When CuPt-ordered Ga0.5Al0.5As (R3m, #160) is calculated with PET-MAD-S 1.6 (machine-learned potential), the volume per atom is 23 A^3/atom.
We ran rVV10 on YAlSe3 (R3m, #160) (in the BiAlSe3 lattice) and found that its softest optical mode frequency at q = 0 (negative if unstable) is -32.12 1/cm.
When YNiB2 (Amm2, #38) is calculated with HSEsol, the volume per atom is 13 A^3/atom.
We ran LDA on Pb2Sn2SeSTe2 (Pm, #6) (remark: doubtful: differences from other cells or methods may come from unequal k-meshes, smearings or other settings) and found that its highest Gamma-point phonon wavenumber of the calculated cell is 167.0 1/cm.